According to r2SCAN+SOC, rhombohedral TlSr₃RhO₆ (R3̄c) has a SOC-corrected r2SCAN band gap of 0.88 eV.
At the r2SCAN+U level, trigonal CsFe(SO₄)₂ (P3̄) shows a C15 of -0.8 GPa.
According to r2SCAN+rVV10, orthorhombic Y₅BTe₂ (Pbam) has a number of electrons in occupied 5p states per Te atom of 4.4 and an occupied Te 5p band centre relative to E_F of -4.37 eV.
At the r2SCAN+U level, triclinic Sr₂TiWO₆ (P1̄) shows a spacing between the uppermost valence band and the next one of like spin of 0.02 eV.
At the HSE06 hybrid DFT level, triclinic Rb₂NiTiS₄ (P1̄) shows a calculated E_gap of 2.5 eV.
According to r2SCAN meta-GGA, cubic TiV₃N₄ (Pm3̄m) has an unsigned quadrupole coupling constant (QCC) of V of 1.71 MHz and a frequency of the uppermost V NQR line of 0.330 MHz.
At the r2SCAN meta-GGA level, WN2 (Fd-3m) shows an E_coh (SOC) of 6.01 eV atom⁻¹.
At the r2SCAN meta-GGA level, rhombohedral Tb₂AuAl₆Si₄ (R3̄m) shows a C11 of 164 GPa, a C12 of 61.0 GPa, a C13 of 53.5 GPa, a C33 of 156 GPa, a C44 of 55.7 GPa and a C14 of 13.9 GPa.
According to r2SCAN meta-GGA, orthorhombic Cr₃FeB₂ (Fmm2) has a C11 of 422 GPa, a C12 of 128 GPa, a C13 of 160 GPa, a C22 of 503 GPa, a C23 of 101 GPa and a C33 of 547 GPa.
According to r2SCAN meta-GGA, trigonal Li₂ZrF₆ has a formation energy of -3.7 eV atom⁻¹.
According to r2SCAN meta-GGA, orthorhombic Tm₂RuB₆ (Pbam) has a volume of 10 Å³ per atom.
According to r2SCAN meta-GGA, HfPdCu (P4/nmm) has an interband imaginary permittivity ε″ at 0.5 eV of 29, an interband imaginary permittivity ε″ at 0.75 eV of 18, an interband imaginary permittivity ε″ at 1 eV of 13, an interband imaginary permittivity ε″ at 1.25 eV of 15, an interband imaginary permittivity ε″ at 1.5 eV of 13 and an interband imaginary permittivity ε″ at 2 eV of 15.
At the r2SCAN meta-GGA level, trigonal Y₃SnS₂ (P3̄m1) shows a 4d-projected local density of states at the Fermi level per eV per yttrium atom of 0.77, a 5s-projected local density of states at the Fermi level per eV per tin atom of 0.014, a 5p-projected local density of states at the Fermi level per eV per tin atom of 0.91 and a 3p-projected local density of states at the Fermi level per eV per sulfur atom of 0.086.
According to r2SCAN meta-GGA, monoclinic CdRhF₅ (C2/c) has a number of electrons in occupied 4d states per Cd atom of 9.9, a centre of gravity of the occupied Cd 4d states with respect to the top of the valence band of -6.99 eV, a number of electrons in occupied 4d states per Rh atom of 7.0, a centre of gravity of the occupied Rh 4d states with respect to the top of the valence band of -2.03 eV, a number of electrons in occupied 2p states per F atom of 5.6 and a centre of gravity of the occupied F 2p states with respect to the top of the valence band of -4.43 eV.
At the r2SCAN+rVV10 shifted to the HSE06 gap level, monoclinic C₁₂H₁₅Cl₃NO₅P (P2₁) shows an energy at which direct absorption first reaches 1 per micrometre of 5.26 eV, a calculated optical absorption onset relative to E_g of 0.05 eV, an energy at which direct absorption first reaches 10 per micrometre of 5.42 eV, an absorption coefficient at 589 nm from direct transitions of 0.00 per μm and an ideal solar conversion efficiency of a 0.5 micron thick PV cell without phonon-assisted absorption of 0.0 %.
At the r2SCAN meta-GGA level, orthorhombic YHfCo₁₀ (Pmmm) shows an Y spin moment magnitude (with SOC) of 0.25 μB, a Hf spin moment magnitude (with SOC) of 0.37 μB and a net μ_spin (SOC) of 15.17 μB per formula unit.